Janus SnSSe [P3m1, trigonal] / PBE+D3(BJ) (remark: doubtful) / total (electronic + ionic) dielectric constant: 18.3
stishovite (SiO2) [P42/mnm], -1.5% uniaxial strain along [100] / PBEsol / total (electronic + ionic) dielectric constant: 10.4; vs measured: unstrained SiO2 (amorphous, vitreous silica): static permittivity 3.8 (293 K)
tetragonal HfTiZr₂O₈ [I4̄2m, tetragonal], biaxially strained by -1.5% in the (110) plane / PBE / total (electronic + ionic) dielectric constant: 41.3
rutile SnO₂ [P4₂/mnm, tetragonal] / LDA (remark: doubtful) / total (electronic + ionic) dielectric constant: 11.8; vs measured: static permittivity 9 (ceramic)
orthorhombic Mg₂Cd₂SeTe₃ [Fmm2, orthorhombic], biaxially strained by +2.4% in the (001) plane / PBEsol (remark: doubtful) / total (electronic + ionic) dielectric constant: 9.7
trigonal ScGaN₂ [P3m1, trigonal], biaxially strained by +3% in the (112̄0) plane / PBEsol / total (electronic + ionic) dielectric constant: 13.5
cubic ZrO2 [Fm-3m] / LDA / total (electronic + ionic) dielectric constant: 36.1; vs measured: static permittivity 29.3 (cubic)
trigonal GaAl₅N₆ [P31m, trigonal] / PBE / total (electronic + ionic) dielectric constant: 9.0
rhombohedral ZrSi₅N₈ [R3̄m, rhombohedral] / PBE / total (electronic + ionic) dielectric constant: 27.2
rhombohedral Ag₂MgC₂O₆ [R3̄, rhombohedral], cell parameters taken from Na₂MgC₂O₆ / PBEsol / total (electronic + ionic) dielectric constant: 8.6
orthorhombic SnSiO₄ [Cmmm, orthorhombic], under +6.75% shear between [001] and [010] / LDA / total (electronic + ionic) dielectric constant: 13.1
θ-Al₂O₃, -1% uniaxial strain parallel to [001] / PBEsol / total (electronic + ionic) dielectric constant: 8.7; vs measured: unstrained Al2O3 (α, R-3c): static permittivity 9.6 (at 1 MHz)
ScAlO3 [R3c], -1.2% uniaxial strain along [0001] / PBEsol / total (electronic + ionic) dielectric constant: 15.4
WSSe [P-6m2], -1% biaxial strain in the (0001) plane / PBE+D3(BJ) (remark: doubtful) / total (electronic + ionic) dielectric constant: 12.7
CaSnO2 [P4mm] / PBE+D3(BJ) / total (electronic + ionic) dielectric constant: 13.9
monoclinic Mg₄CdZnO₆ [P2/m, monoclinic], 8 GPa / PBEsol / total (electronic + ionic) dielectric constant: 13.4